Simulation summary

monoclinic Ag2In5Sn [No. 8], (010) surface, film thickness 6.4 Å by HSEsol (remark: doubtful: it includes the strain energy of another functional's geometry) => E_surf 0.41 J/m²